DFT results

## the aqueous cleavage of the Si-Si bond of SiH3-SiH3 (a cluster model of silicon) by F⁻, 3 further explicit waters, etchant at 1 mol/L, associative path
PBE0-D3(BJ)/SMD//B3LYP-D4 results
remark: this method missed its lab check; no saddle was found, so a constrained structure stands in for it; in ωB97M-V/SMD it lies below a neighboring minimum, so is no barrier from that side
ΔG‡ of TS2 (Si–Si scission, 25 °C) measured from the separated reactants: 90.0 kJ/mol

## aqueous Si(CH3)(OH)2-NHSiH3 + HF + H3O⁺ reaction (Si–N cleavage, SiCN cluster model), 3 further explicit waters, etchant at 1 mol/L, its parts already together, associative path
r2SCAN-D4/SMD//B3LYP-D4 results
remark: this method missed its lab check; in ωB97M-V/SMD it lies below a neighboring minimum, so is no barrier from that side
Gibbs free energy change from the isolated reactants to the second transition state (hydrogen transfer) at 25 °C: -6.3 kJ/mol
free energy of the third transition state (Si-N bond breaking with hydrogen transfer) with respect to the isolated reactants at 25 °C: -8.6 kJ/mol

## aqueous cleavage of the Si-O bond of SiF-O at a corner of the cage Si4O6, whose other corners bear H (a cluster model of SiO2) by HF with H3O⁺, 3 further explicit waters, etchant at 1 mol/L, its parts already together, associative path
ωB97M-V/C-PCM//B3LYP-D4 results
remark: this method missed its lab check; in ωB97M-V/SMD it lies below a neighboring minimum, so is no barrier from that side
ΔG(separated reactants → TS2) for Si–O bond cleavage with transfer of hydrogen at 25 °C: 35.5 kJ/mol

## aqueous Si–Ge cleavage reaction between OH⁻ and Si(OSiH3)2(GeH3)-GeH3 (a molecular model of SiGe with a native oxide overlayer), 3 further explicit waters, etchant at 1 mol/L, associative path
ωB97M-V/SMD//B3LYP-D4 results
remark: this method missed its lab check; in ωB97M-V/SMD it lies below a neighboring minimum, so is no barrier from that side
relative free energy of TS2 at 25 °C (Si-Ge cleavage, separated reactants taken as zero): -5.9 kJ/mol

## aqueous oxidation of the Ge-Ge bond of Ge(GeH3)(OH)2-GeH3 (a cluster model of germanium) by peracetic acid with HF, 3 further explicit waters, etchant at 1 mol/L, its parts already together, multistep oxidation
ωB97M-V/SMD//B3LYP-D4 results
remark: this method missed its lab check; probably too high, as this functional overestimates saddles with a long O-O bond
Gibbs energy of the second transition state relative to the separated reactants (2 Ge-O bonds form, Ge-Ge breaks and O-O breaks, 25 °C): 95.2 kJ/mol

## reaction of HF with Ge(OH)3–OGeH3 (model compound for GeO2) that cleaves the Ge–O linkage in aqueous solution, 3 further explicit waters, etchant at 1 mol/L, associative path
LC-ωPBE-D3(BJ)/SMD//B3LYP-D4 results
remark: this method missed its lab check; in ωB97M-V/SMD it lies below a neighboring minimum, so is no barrier from that side
Gibbs free energy change from the isolated reactants to the second transition state (hydrogen transfer) at 25 °C: 17.9 kJ/mol

## wet-etch reaction in which liquid water breaks the Ge-Ge bond of germanium modeled as a GeH2(OH)-GeH3 cluster, 3 further explicit waters, in pure water, direct path with no adduct
r2SCAN-D4/SMD//B3LYP-D4 results
remark: this method missed its lab check; in ωB97M-V/SMD it lies below a neighboring minimum, so is no barrier from that side
Gibbs free energy change from the isolated reactants to the second transition state (hydrogen transfer) at 25 °C: 112.8 kJ/mol

## hydrolytic cleavage of the gallium–arsenic bond of the GaAs model compound GaCl2(H2O)-AsH2 by H3O⁺ in aqueous acid, 3 further explicit waters, etchant at 1 mol/L, hydrolysis
LC-ωPBE-D3(BJ)/SMD//B3LYP-D4 results
remark: this method missed its lab check; in ωB97M-V/SMD it lies below a neighboring minimum, so is no barrier from that side; includes the metal's uptake of water; the metal may hold too few waters
relative free energy of TS2 at 25 °C (Ga-As cleavage, separated reactants taken as zero): 22.8 kJ/mol

## aqueous cleavage of the Ge-O bond of Ge(GeH3)3-OGeH3 (a cluster model of germanium's native oxide) by OH⁻, 3 further explicit waters, etchant at 1 mol/L, associative path
r2SCAN-D4/SMD//B3LYP-D4 results
remark: this method missed its lab check; no saddle was found, so a constrained structure stands in for it
relative free energy of TS2 at 25 °C (Ge-O cleavage, separated reactants taken as zero): 34.1 kJ/mol

## Si-N cleavage reaction in silicon nitride wet etching by aqueous HF2⁻ (model cluster Si(NH2)3-NHSiH3), 3 further explicit waters, etchant at 1 mol/L, associative path
DLPNO-CCSD(T)/CBS//B3LYP-D4 plus ωB97M-V/SMD solvation results
remark: this method missed its lab check; in ωB97M-V/SMD it lies below a neighboring minimum, so is no barrier from that side
Gibbs free energy change from the isolated reactants to the second transition state (hydrogen transfer) at 25 °C: 33.3 kJ/mol

## Si-O cleavage by aqueous HF/H3PO4 in a Si(OSiH3)F2-OSiH3 cluster representing SiO2, 3 further explicit waters, etchant at 1 mol/L, its parts already together, associative path
PBE0-D3(BJ)/SMD//B3LYP-D4 results
remark: this method missed its lab check; in ωB97M-V/SMD it lies below a neighboring minimum, so is no barrier from that side
Gibbs free energy change from the isolated reactants to the second transition state (hydrogen transfer) at 25 °C: 35.7 kJ/mol

## the aqueous cleavage of the Ga-P bond of Ga(OH)2(H2O)-PH2 (a cluster model of GaP) by acid hydrolysis with H3O⁺, 3 further explicit waters, etchant at 1 mol/L, hydrolysis
DLPNO-CCSD(T)/CBS//B3LYP-D4 plus ωB97M-V/SMD solvation results
remark: this method missed its lab check; in ωB97M-V/SMD it lies below a neighboring minimum, so is no barrier from that side; includes the metal's uptake of water; the metal may hold too few waters
relative free energy of TS2 at 25 °C (Ga-P cleavage, separated reactants taken as zero): 4.3 kJ/mol

## aqueous cleavage of the Si-O bond of Si(OH)-O at a corner of the cube Si8O12, whose other corners bear H (a cluster model of SiO2) by HF with H3O⁺, 3 further explicit waters, etchant at 1 mol/L, its parts already together, associative path
PBE0-D3(BJ)/SMD//B3LYP-D4 results
remark: this method missed its lab check; in ωB97M-V/SMD it lies below a neighboring minimum, so is no barrier from that side
Gibbs free energy change from the isolated reactants to the second transition state (hydrogen transfer) at 25 °C: 48.0 kJ/mol

## the aqueous cleavage of the Si-N bond of Si(NHSiH3)2F-NHSiH3 (a cluster model of silicon nitride) by HO2⁻ (keeping its O-O bond), 3 further explicit waters, etchant at 1 mol/L, associative path
ωB97M-V/C-PCM//B3LYP-D4 results
remark: this method missed its lab check; in ωB97M-V/SMD it lies below a neighboring minimum, so is no barrier from that side
Gibbs free energy change from the isolated reactants to the second transition state (hydrogen transfer) at 25 °C: 17.3 kJ/mol

## the aqueous cleavage of the Ge-H bond of GeH(GeH3)F-H (a cluster model of germanium) by OH⁻, 3 further explicit waters, etchant at 1 mol/L, associative path
LC-ωPBE-D3(BJ)/SMD//B3LYP-D4 results
remark: this method missed its lab check; no saddle was found, so a constrained structure stands in for it
relative free energy of TS2 at 25 °C (Ge-H cleavage, separated reactants taken as zero): 102.7 kJ/mol

## hydrolysis of the Ge–Si bond in the SiGe cluster model GeH3-SiH3 by H2O in aqueous solution, 3 further explicit waters, in pure water, direct path with no adduct
r2SCAN-D4/SMD//B3LYP-D4 results
remark: this method missed its lab check; in ωB97M-V/SMD it lies below a neighboring minimum, so is no barrier from that side
free energy of the second transition state (2 hydrogen transfers) with respect to the isolated reactants at 25 °C: 163.2 kJ/mol